{"compound": "K₂CdGeSe₃S", "space_group": "Cmm2", "method": "r2SCAN meta-GGA", "energy relative to the Cm order [meV/atom]": 0.369}
{"compound": "orthorhombic magnesium silicon nitride", "system": "under 4 GPa", "method": "GGA-PBEsol", "mean electron mass [m_e]": 0.36}
{"compound": "Mo₂Ru₃", "space_group": "P3m1", "method": "DFT-LDA", "density of states within about 0.2 eV of the Fermi level [states/eV per atom]": 0.929}
{"compound": "Sr2ZrSnO6", "space_group": "C2/m", "method": "GGA-PBEsol", "mean electron mass [m_e]": 0.51}
{"compound": "Fe₆GaSi", "space_group": "R3̄m", "method": "r2SCAN meta-GGA", "energy of formation [eV/atom]": -0.13}
{"compound": "GdAgOS", "space_group": "P4/nmm", "method": "GGA-PBEsol", "elastic constant C33 [GPa]": 107.6, "elastic constant C44 [GPa]": 29.53, "largest spin moment on one atom [μB]": 6.842, "Poisson's ratio (Hill average)": 0.308, "longitudinal speed of sound in a polycrystal [km/s]": 4.269, "transverse speed of sound in a polycrystal [km/s]": 2.251}
{"compound": "NiPd8In5", "space_group": "Amm2", "system": "on the lattice of NiAg8In5", "method": "WC", "density of states within about 0.4 eV of the Fermi level [states/eV per atom]": 0.607}
{"compound": "SrCd₂F₆", "space_group": "C2/m", "method": "GGA-PBEsol", "volume [Å³/atom]": 17.1}
{"compound": "Ta₄W₅", "space_group": "P3̄m1", "method": "HSE06 hybrid DFT", "volume [Å³/atom]": 16.7}
{"compound": "Ca₂MnBiO₆", "space_group": "C2/m", "system": "ε_[010] = -1.6%, uniaxial", "method": "r2SCAN meta-GGA", "lattice constant a [Å]": 9.561, "lattice constant b [Å]": 5.505, "lattice constant c [Å]": 5.660, "density [g/cm³]": 5.916, "mean distance to the nearest neighbour [Å]": 2.030, "shortest distance from O to its first shell of neighbours [Å]": 1.902}
{"compound": "lanthanum sulfofluoride", "space_group": "P4/nmm", "system": "(001)-plane biaxial strain: +1%", "method": "GGA-PBEsol", "static permittivity": 17.9}
{"compound": "zinc metasilicate ilmenite", "method": "SG4", "mean electron mass [m_e]": 0.34}
{"compound": "chalcopyrite copper aluminium disulphide", "space_group": "I4̄2d", "system": "under +4.5% shear between [100] and [001]", "method": "r2SCAN meta-GGA", "hole mass (harmonic mean over directions) [m_e]": 0.889, "energy relative to the unstrained cell [meV/atom]": 6.145, "shear stress [GPa]": 2.387, "experiment": "unstrained CuAlS2 (I-42d): hole mass 1.1 m_e (single crystal, heavy holes, topmost valence band V1, from exciton translation mass 1.0-1.3, exciton reflectivity analysis)"}
{"compound": "NbMoC₂", "space_group": "P6̄", "method": "DFT-LDA", "theoretical band gap [eV]": 0.00}
{"compound": "TaPtS₂Te₂", "space_group": "P2/m", "method": "r2SCAN+D3(BJ)", "mean distance from the Ta site to its 4 nearest neighbours [Å]": 2.470}
{"compound": "Sc₂Hg₃Sb₄", "space_group": "P4̄3m", "system": "+3.6% strain along the [110] axis, no transverse cell relaxation", "method": "r2SCAN meta-GGA", "hole mass (harmonic mean over directions) [m_e]": 0.137, "energy relative to the unstrained cell [meV/atom]": 8.525, "uniaxial stress, positive in tension [GPa]": 2.377}
{"compound": "TiTa₂Si₂", "space_group": "P4/mbm", "method": "LAK", "theoretical band gap [eV]": 0.00}
{"compound": "AgCuF₆", "space_group": "P312", "method": "GGA-PBEsol", "reflectance at 589 nm [%]": 56.81, "refractive index at 589 nm": 1.383, "extinction coefficient at 589 nm": 2.670, "refractive index at 193 nm": 0.927, "extinction coefficient at 193 nm": 0.137}
{"compound": "D023 MnPd₃", "space_group": "I4/mmm", "system": "(001)-plane biaxial strain: -3%", "method": "SevenNet-0 (machine-learned potential)", "energy relative to the unstrained cell [meV/atom]": 9.099, "mean in-plane stress, positive in tension [GPa]": -3.512}
{"compound": "Ag₈In₂Sb", "space_group": "C2/m", "method": "r2SCAN meta-GGA", "density [g/cm³]": 9.195, "mean distance to the nearest neighbour [Å]": 2.798, "lattice constant a [Å]": 7.785, "lattice constant b [Å]": 13.59, "lattice constant c [Å]": 5.108, "β of the conventional cell [°]": 125.8}
{"compound": "Pt₃Cu₇", "space_group": "Amm2", "method": "MACE-MPA-0 (machine-learned potential)", "volume [Å³/atom]": 13.2}
{"compound": "CaTiPb2O6", "space_group": "F-43m", "method": "r2SCAN meta-GGA", "median energy of the optical transitions [eV]": 6.027}
{"compound": "MgHg4SeTe4", "space_group": "R3m", "system": "on the lattice of MgCd4SeTe4", "method": "HSE06 hybrid DFT", "theoretical band gap [eV]": 0.00}
{"compound": "Na₂TlAsO₄", "space_group": "I4̄2m", "system": "at the lattice parameters of Na₂TlPO₄", "method": "LAK", "hole mass (harmonic mean over directions) [m_e]": 1.289}